HSE06-D3(BJ)//r²SCAN+rVV10 with a ωB97M-V cluster correction run on otherwise Cl-covered Si(001)-2×1, reaction Br* + H* → HBr(g) (recombinative desorption) at the two atoms of one dimer (Ge-Br and Ge-H), 2.36 nm² cell (remark: not checked against measurements) finished: reaction energy (to the separated products) = 2.34 eV, reaction energy (to the adsorbed products, before desorption) = 1.63 eV, desorption energy of the gaseous product = 0.71 eV
RPBE//rev-vdW-DF2 run on CH2C(CH2)NH2* -> CH2C(CH2)NH* + H* on δ-Ni2Si(100) with Ni termination, in the b < a < c setting (remark: not checked against measurements) finished: reaction energy (each species adsorbed separately) = 0.52 eV
rev-vdW-DF2//r²SCAN+rVV10 run on clean C54-TiSi2(001), reaction C4H10O3P* → C4H10O2P* + O* at a full inhibitor layer of butylphosphonic acid (bound by BuPO3H2 → PC4H10O3* + H*; 3.8 per nm²), 1.57 nm² cell (remark: r2SCAN+rVV10 missed its lab check on layers' densities and losses; the products may lie far above their lowest places; the slab has a lower form) finished: reaction energy (to the adsorbed products) = 0.26 eV
r²SCAN+rVV10//rev-vdW-DF2 run on reaction of surface-bound Si3H8 with one chlorine adatom to yield SiH3SiH2SiH2 and HCl, both adsorbed, on the Si-terminated (210) face of TiSi (b axis shortest, a axis longest) (remark: not checked against measurements; an adsorbate has partly split) finished: reaction energy (each species adsorbed separately) = 0.89 eV
optB88-vdW//rev-vdW-DF2 run on CHCHC(O)CHC + O → CCHC(O)CHC + OH reaction with all species adsorbed on Ru(0001) (remark: not checked against measurements) finished: reaction energy (each species adsorbed separately) = 0.45 eV
optB88-vdW//rev-vdW-DF2 run on loss of one H atom from adsorbed SiH3OCH3 to the surface, forming SiH2OCH3* and H*, on Si-terminated TaSi2(10-12) (remark: not checked against measurements; the surface itself rearranges) finished: reaction energy (each species adsorbed separately) = -0.50 eV
rev-vdW-DF2 run on the reaction CCHCHCHO* → CCHCCHO* + H* on Mo(321) (remark: not checked against measurements) finished: reaction energy (each species adsorbed separately) = -0.45 eV
RPBE//rev-vdW-DF2 run on SiH2N(C(CH3)(NCH3))(CH3)* → SiHN(C(CH3)(NCH3))(CH3)* + H* on the Si-terminated IrSi(011) surface (b < a < c) (remark: not checked against measurements) finished: reaction energy (each species adsorbed separately) = -0.44 eV
r²SCAN+rVV10 run on bare Pt(111) surface, reaction MoCl5 → MoCl4* + Cl* at a full inhibitor layer of ethanol (bound by EtOH → C2H5O* + ½ H2; 4.2 per nm²), 1.67 nm² cell (remark: not checked against measurements; the reference layer relaxed to a lower form) finished: reaction energy (from the separated reactants to the adsorbed products) = -1.36 eV
optB88-vdW//rev-vdW-DF2 run on the reaction HCl* → Cl* + H* on Si-terminated tetragonal MoSi2(112) precovered with 4.8 Cl per nm², 1.24 nm² cell (remark: not checked against measurements; the surface itself rearranges; the layer rearranges into a higher form than its reference, and a lower one may exist) finished: reaction energy (each species adsorbed separately) = -0.92 eV
r²SCAN+rVV10//rev-vdW-DF2 run on splitting of chemisorbed CH2CCH2 into adsorbed CH2CCH and a hydrogen adatom on Al-terminated θ-CuAl2(001) (remark: not checked against measurements) finished: reaction energy (each species adsorbed separately) = 0.46 eV
rev-vdW-DF2 run on Ta(NH2)Br* decomposition to TaBr* and NH2* over the N-terminated (10-11) facet of epsilon-TaN (remark: this method puts whole depositions too far uphill) finished: reaction energy (each species adsorbed separately) = -0.06 eV